Calculated properties

compound & symmetry & case & functional & remark & result \\
\hline
graphite (C) & P63/mmc & neutral C interstitial, 48-atom cell & rev-vdW-DF2 & doubtful & total magnetization of the cell 0.244 Bohr magnetons; max. atomic spin moment ms 0.019 Bohr magnetons \\
ScInAl4N6 & Cm & Cd_Al center (site 2 of 2), 8.33% Cd-doped & DFT (PBE) & - & total magnetization of the cell 0.999 Bohr magnetons; max. atomic spin moment ms 0.263 Bohr magnetons \\
ordered Cd0.6Hg0.4S & R3m & neutral Vac_Cd center (site 3 of 3), 30-atom supercell & r²SCAN+D4 & doubtful: the moment doesn't fit the electron count, so bands are partly filled on this k-mesh & total magnetization of the cell 0.689 Bohr magnetons; max. atomic spin moment ms 0.124 Bohr magnetons \\
ordered Zr0.25Ti0.75O2 & C222 & vanadium on the titanium site (site 2 of 2), sublattice concentration 1/9 & DFT (PBEsol) & - & total magnetization of the cell 1 Bohr magnetons; max. atomic spin moment ms 1.029 Bohr magnetons \\
GeSi2O6 & C2 & neutral Vac_Ge center, 36-atom supercell & DFT (PBEsol) & - & total magnetization of the cell 4 Bohr magnetons \\
Cd3ZnS3Se & Pm & Ag_Zn center, sublattice concentration 1/4 & DFT (PBEsol) & doubtful & total magnetization of the cell 0.373 Bohr magnetons; max. atomic spin moment ms 0.052 Bohr magnetons \\
ordered Mg0.25Zn0.75O & P3m1 & N_O center (site 1 of 4), sublattice concentration 1/16 & DFT-LDA & doubtful: the moment doesn't fit the electron count, so bands are partly filled on this k-mesh & total magnetization of the cell 0.755 Bohr magnetons; max. atomic spin moment ms 0.418 Bohr magnetons \\
argutite (germanium dioxide) & - & neutral Vac_Ge center, 24-atom supercell & RPBE & - & total magnetization of the cell 3.959 Bohr magnetons; max. atomic spin moment ms 0.563 Bohr magnetons \\
Ga5AlN6 & Cm & neutral Vac_Ga center (site 2 of 5), 36-atom supercell & PBE+D3(BJ) & - & total magnetization of the cell 3 Bohr magnetons; max. atomic spin moment ms 0.550 Bohr magnetons \\
In3GaAs2Sb2 & P3m1 & Ge_Ga center, sublattice concentration 1/4 & PBE+D3(BJ) & doubtful & total magnetization of the cell 0.238 Bohr magnetons; max. atomic spin moment ms 0.052 Bohr magnetons \\
GeAsSe & - & neutral Ge_As center in a sheet, 24-atom supercell & PBE+D3(BJ) & - & total magnetization of the cell 1 Bohr magnetons; max. atomic spin moment ms 0.425 Bohr magnetons \\
half-Heusler TaFeSb & - & neutral Sb_Fe center, 24-atom supercell & DFT (PBEsol) & doubtful & total magnetization of the cell 0.121 Bohr magnetons; max. atomic spin moment ms 0.035 Bohr magnetons \\